Simulation summary

Within HSE06, a (110) film of LaO (about 10 Å thick, with Lu for the outermost La) is found to have an electronic density of states near the Fermi level (within about 0.2 eV) of 0.411 states/eV per atom. Within PBEsol, the (010) surface of Sn2Al2La3 (Immm, No. 71) (4.6 Å film) is found to have an electronic density of states near the Fermi level (within about 0.2 eV) of 1.044 states/eV per atom. Zn3PtY3Si2 (P-62m, No. 189) was studied in PBEsol, where its electronic density of states near the Fermi level (within about 0.2 eV) equals 0.412 states/eV per atom, its GH equals 55.24 GPa, its VRH Young's modulus equals 139.9 GPa, its C11 equals 151.2 GPa, its C12 equals 46.08 GPa and its C13 equals 89.97 GPa. Within HSE12s, the (0001) surface of CoPd (R-3m) (8.4 Å film) (remark: doubtful: the cells may be in different spin or electronic states, so their differences needn't come from the stated change) is found to have an electronic density of states near the Fermi level (within about 0.2 eV) of 0.231 states/eV per atom, a spin polarization near EF of -9.13 % and a highest spin moment of any atom of 2.421 Bohr magnetons. The (110) surface of AgPd2Ca3 (P4/mmm, No. 123) (7.5 Å film) was studied in r2SCAN+SOC (remark: doubtful), where its electronic density of states near the Fermi level (within about 0.2 eV) equals 0.338 states/eV per atom. The (0001) surface of Ru3Ta (R-3m, No. 166) (15.4 Å film) was studied in HSE06, where its electronic density of states near the Fermi level (within about 0.2 eV) equals 0.727 states/eV per atom. Within PBEsol, the (001) surface of HfZr5In6 (Immm) (19.8 Å film) is found to have an electronic density of states near the Fermi level (within about 0.2 eV) of 0.756 states/eV per atom. The (100) surface of OsLaGe3 (I4mm, No. 107) (13.2 Å film) was studied in WC, where its electronic density of states near the Fermi level (within about 0.2 eV) equals 0.441 states/eV per atom.